First-principles data

Se2Ta (P-62c) by r²SCAN+rVV10 → barrier to sliding 0.25 meV/Å², barrier to sliding, at the harder gap if there are two 0.25 meV/Å²